{"formula": "γ-gallium selenide", "sg": "R3m", "case": "-1.5% biaxial strain in the (0001) plane", "xc": "PBE+D3(BJ)", "frequency of the lowest Γ-point optical mode (negative values denote imaginary frequencies) [cm-1]": 54.01}
{"formula": "Sb₂STe₂", "case": "nanosheet", "xc": "PBE+D3(BJ)", "calculated bandgap [eV]": 0.85}